Calculated properties

an isolated pair of neutral Ba and Bi atoms, lowest electronic state found, spin-unrestricted by scalar-relativistic r²SCAN → N_α − N_β at R = 1 Å 1, N_α − N_β at R = 1.1 Å 1, N_α − N_β at R = 1.2 Å 1, N_α − N_β at R = 1.3 Å 1, N_α − N_β at R = 1.4 Å 1, N_α − N_β at R = 1.5 Å 1
As-doped 2H-MoTe2 (P63/mmc) with 2.08% of Te sites substituted (5.4×10²⁰ cm⁻³), neutral dopants periodically arranged in the layered bulk, cell fixed to the undoped r2SCAN+rVV10 one, spin-orbit interaction omitted by LAK on r²SCAN+rVV10 geometries (remark: not checked against measurements) → arsenic character of the conduction band edge 0.2 %, conduction band edge spin splitting (minority minus majority) 0.009 eV
amorphous indium gallium oxide with an atomic In:Ga ratio of 1:1, O atom (bonded to 2 In and 1 Ga; 3.65 Å from the defect) at an O vacancy (charge 0; the missing O was bonded to 2 In and 1 Ga; nearest metals In at 1.8 Å, In at 2.3 Å, Ga at 3.0 Å, Ga at 3.1 Å and Ga at 3.3 Å) by LAK on r²SCAN geometries (remark: such values missed their lab check; a learned potential made the glass) → ¹⁷O quadrupole coupling constant (C_Q) 5.66 MHz
gas-phase dissociative electron attachment e⁻ + InMe(dmae) → InMe⁻ + dmae, dmae: 2-dimethylaminoethoxo by r²SCAN-D4//ωB97X-D3(BJ) (remark: not checked against measurements) → thermochemical reaction threshold ΔE(0 K) 1.95 eV
free pair of neutral neon and scandium atoms, lowest state identified, atoms colliding head-on, vs. initial relative kinetic energy by scalar-relativistic MP2 (remark: not checked against measurements) → distance of closest approach r_0 at E = 1 eV 1.987 Å, distance of closest approach r_0 at E = 3 eV 1.665 Å, distance of closest approach r_0 at E = 10 eV 1.381 Å, distance of closest approach r_0 at E = 30 eV 1.121 Å, distance of closest approach r_0 at E = 100 eV 0.813 Å, distance of closest approach r_0 at E = 300 eV 0.591 Å
first transition state in the aqueous cleavage of the Al-O bond of Al(OH)2(H2O)-OSi(OH)3 (a cluster model of a silicate of Al) by H2PO4⁻, 3 further explicit waters, etchant at 1 mol/L, a path on which the metal first binds the new group; at this point: Al-O forms and H transfer by ωB97M-V/SMD//B3LYP-D4 → Wiberg bond order between the central Al and the leaving O 0.57, partial charge on the central Al from IAO population analysis 1.50 e, IAO charge on the leaving O -1.07 e, Wiberg bond order (WBO) of the forming aluminum–oxygen bond 0.13
dissociative ionization of gas-phase NbF3Cl2 by electron impact to give NbF2Cl2⁺ + F + 2e⁻ by ωB97M-V//ωB97X-D3(BJ) (remark: not checked against measurements) → thermochemical reaction threshold ΔE(0 K) 12.92 eV
free pair of neutral xenon and lead atoms, lowest electronic state found, unrestricted calculation by scalar-relativistic r²SCAN → total spin squared ⟨S²⟩ at an interatomic distance of 0.4 Å 2.01, total spin squared ⟨S²⟩ at an interatomic distance of 0.45 Å 2.01, total spin squared ⟨S²⟩ at an interatomic distance of 0.5 Å 2.01, total spin squared ⟨S²⟩ at an interatomic distance of 0.6 Å 1.01, total spin squared ⟨S²⟩ at an interatomic distance of 0.7 Å 6.00, total spin squared ⟨S²⟩ at an interatomic distance of 0.8 Å 6.05
the reaction SiClN(C(CH3)(NCH3))(CH3)* → Me-amd* + SiCl* on Co/Si-terminated CoSi(100), Me-amd: N,N'-dimethylacetamidinate by r²SCAN+rVV10//rev-vdW-DF2 (remark: not checked against measurements; the slab's lower magnetic state isn't used) → reaction energy for separately adsorbed reactants and products -0.26 eV
CH3CCH_ads → CH3CC_ads + H_ads on aluminum-terminated Al3Ti(110) by rev-vdW-DF2 (remark: this method missed its lab check) → energy barrier for the surface reaction from the adsorbed initial state 0.95 eV, energy of the activated complex relative to the reactant in the gas phase -1.12 eV
formation of cyclo[CH(O)CH2CHCHCHCH]* and H* from cyclo[CH(O)CH2CH2CHCHCH]* on the Ru(10-15) facet by harmonic transition-state theory on rev-vdW-DF2 (remark: this method missed its lab check on barriers) → log10 k_f(200 °C) in s⁻¹ 12.0, log10 k_f(300 °C) in s⁻¹ 12.2, log10 k_f(400 °C) in s⁻¹ 12.3, log10 of the reverse rate coefficient in s⁻¹ per surface site at 300 °C, for unit coverages of the reacting species 6.7
copper interstitial in amorphous Si4O5N2, total cell charge -1, mean over cells of the lowest-energy site by r2SCAN (remark: this method missed its lab check; a learned potential made the glass) → distance from Cu to its nearest neighbor 1.83 Å
4H-carborundum, H at an interstitial site, total magnetic moment 1 μB for q = 0 and 0 μB for q = -1, metastable configuration at q = -1 by r2SCAN (remark: one charge is never the lowest (negative U); from an extrapolated curve; such barriers missed their lab check, and real ones can be far lower) → classical h⁺ capture barrier (CCD curve crossing, q_initial = -1) 0.05 eV
aqueous cleavage of the Si-Si bond of SiF-Si across the dimer of a nine-atom cage cut from Si(100) and capped with H (a cluster model of silicon) by F⁻, 3 additional explicit water molecules, 1 M etchant, associative mechanism by LC-ωPBE-D3(BJ)/SMD//B3LYP-D4 (remark: this method missed its lab check; in ωB97M-V/SMD it lies below a neighboring minimum, so is no barrier from that side) → G(TS1) − G(separated reactants) for Si–F formation at 25 °C 34.1 kJ mol⁻¹
gas-phase dissociative electron attachment e⁻ + 4-NCC6H4NH2 → C7H5N2⁻ (SMILES N#Cc1ccc([NH])cc1) + H, parent molecule: 4-aminobenzonitrile by B2GP-PLYP-D3(BJ)//ωB97X-D3(BJ) (remark: not checked against measurements) → thermochemical reaction threshold ΔE(0 K) 1.47 eV
gas-phase dissociative ionization e⁻ + Sc(OMe)2 → Sc(OMe) + OCH3⁺ (rearranged) + 2 e⁻ by ωB97M-V//ωB97X-D3(BJ) (remark: not checked against measurements) → thermochemical reaction threshold ΔE(0 K) 11.65 eV
GaS monolayer, free-standing, with one top-side S point vacancy and one Ru atom, where the adatom comes to rest after approaching the upper face by r²SCAN+rVV10 → Bader charge on the Ru atom -0.04 e, Hirshfeld magnetic moment of Ru 1.85 μ_B, total magnetic moment 2 μ_B, nearest-neighbour Ru–Ga distance 2.42 Å
rocksalt-structured GaN with 4.17% of its cation sites taken by Mg and 4.17% by Ti, zero pressure, one Ga44Mg2Ti2N48 SQS by PBEsol (remark: not checked against measurements) → a-axis lattice parameter 4.227 Å
Ga vacancy near the interface of Al2O3 on GaN(0001), depth 6.1 Å in GaN, interface 1 = Ga-polar (0001) GaN meeting Al2O3, 4 N nearest neighbours by HISS (remark: one site in one model; a metastable level in HSE06; the defect moves or rebonds away from this site; not converged with the cell's size; a broken-symmetry spin state; the same calculation in HSE06 missed its lab check) → +2/+1 trap level above the GaN valence band edge 1.23 eV
dissociative ionization of gas-phase MoOCl2 by electron impact to give MoOCl⁺ + Cl + 2e⁻ by ωB97M-V//ωB97X-D3(BJ) (remark: not checked against measurements) → thermochemical reaction threshold ΔE(0 K) 12.66 eV
Mo(N(CH3)2)(NH3) adsorbed on Mo/N-terminated β-Mo2N(001) by RPBE//rev-vdW-DF2 (remark: the same calculation in rev-vdW-DF2 missed its lab check) → formation energy referenced to solid Mo and gas-phase CH4, NH3 and H2 2.73 eV
the reaction Si3H8* + I* → SiH3SiH2SiH2* + HI* on Si-terminated TaSi2(10-12) by harmonic transition-state theory on r²SCAN+rVV10//rev-vdW-DF2 (remark: the same calculation in rev-vdW-DF2 missed its lab check on barriers; only an estimate, as no saddle converged) → log10 of the reverse rate coefficient in s⁻¹ per surface site at 300 °C, for unit coverages of the reacting species 10.3
the gas-phase dissociation ZrOI → ZrI + O by PBE0-D3(BJ)//ωB97X-D3(BJ) (remark: not checked against measurements; a ground state's spin is unsure) → bond dissociation energy at 0 K 7.63 eV
wurtzite AlN alloyed with Zn and Mo at 6.25% and 2.08% of the cation sites, respectively, zero pressure, one Al44Zn3MoN48 SQS by HSE06 → basal-plane static dielectric constant at fixed strain 8.31, static dielectric constant along c at fixed strain 10.30